DFT results

baddeleyite-type HfO2, complex formed by an Y-on-Hf substitution and a Si-on-Hf substitution, charge 0, spin 1/2, about C1 symmetry, nucleus: Y with 7 O at 2.14 to 2.77 Å, part of the defect, 4.58 Å from the atom with the most spin by r2SCAN on HSE06 geometries (remark: a lower, rearranged state exists) → spin-up minus spin-down electron count in the atom's Voronoi cell 0.004 electrons
4H-SiC, Rh-on-Si substitution, 4H polytype, charge -2, spin 3/2, on the hexagonal site of Si, about C3v symmetry, nucleus: Si with 4 C at 1.82 to 1.90 Å, 3.07 Å from the atom with the most spin, mean of 6 alike by HSE06 → spin-up minus spin-down electron count in the atom's Voronoi cell 0.036 electrons, d-orbital spin population in the atom's PAW sphere 0.011 electrons